{"formula": "Ba₂SrLaO₄", "sg": "No. 10", "xc": "DFT-r2SCAN", "average atomic basin volume of barium from Bader analysis [Å^3]": 25.3, "average atomic basin volume of strontium from Bader analysis [Å^3]": 17.2, "average atomic basin volume of lanthanum from Bader analysis [Å^3]": 19.9, "average atomic basin volume of oxygen from Bader analysis [Å^3]": 16.0}
{"formula": "Au₅Zn", "sg": "No. 65", "xc": "DFT-r2SCAN", "average atomic basin volume of gold from Bader analysis [Å^3]": 18.1, "average atomic basin volume of zinc from Bader analysis [Å^3]": 11.4}
{"formula": "LiBa₂AlS₄", "sg": "No. 11", "xc": "r2SCAN+rVV10", "average atomic basin volume of lithium from Bader analysis [Å^3]": 3.6, "average atomic basin volume of barium from Bader analysis [Å^3]": 26.4, "average atomic basin volume of aluminum from Bader analysis [Å^3]": 5.1, "average atomic basin volume of sulfur from Bader analysis [Å^3]": 33.8}
{"formula": "AuF", "sg": "No. 62", "xc": "r2SCAN+rVV10", "average atomic basin volume of gold from Bader analysis [Å^3]": 17.9, "average atomic basin volume of fluorine from Bader analysis [Å^3]": 11.4}
{"formula": "CsRb₂CdCl₅", "sg": "No. 140", "xc": "r2SCAN+rVV10", "average atomic basin volume of cesium from Bader analysis [Å^3]": 38.0, "average atomic basin volume of rubidium from Bader analysis [Å^3]": 26.9, "average atomic basin volume of cadmium from Bader analysis [Å^3]": 19.5, "average atomic basin volume of chlorine from Bader analysis [Å^3]": 34.6}
{"formula": "Tl₃Pm₂YSe₆", "sg": "No. 12", "xc": "r2SCAN+rVV10", "average atomic basin volume of thallium from Bader analysis [Å^3]": 30.8, "average atomic basin volume of promethium from Bader analysis [Å^3]": 19.3, "average atomic basin volume of yttrium from Bader analysis [Å^3]": 15.4, "average atomic basin volume of selenium from Bader analysis [Å^3]": 34.5}
{"formula": "C₁₄H₁₈", "sg": "No. 14", "xc": "r2SCAN+rVV10", "average atomic basin volume of carbon from Bader analysis [Å^3]": 9.9, "average atomic basin volume of hydrogen from Bader analysis [Å^3]": 6.6}
{"formula": "Ba₂Sr₂Ca₃", "sg": "No. 2", "xc": "DFT-r2SCAN", "average atomic basin volume of barium from Bader analysis [Å^3]": 50.4, "average atomic basin volume of strontium from Bader analysis [Å^3]": 46.8, "average atomic basin volume of calcium from Bader analysis [Å^3]": 57.8}